chalcopyrite magnesium silicon diphosphide; DFT-PBEsol; bulk modulus B: 76 GPa
Ba2SrAlO [P4/mmm]; DFT-PBEsol; bulk modulus B: 38 GPa